DFT results

According to DFT-PBEsol, CuNi3Pt2 (P4/mmm, No. 123) has a volume per atom of 12.2 Å³/atom.
At the DFT-PBEsol level, MgRbP (P4/nmm, No. 129) shows a directional harmonic mean hole mass ⟨1/mh*⟩⁻¹ of 0.705 m_0.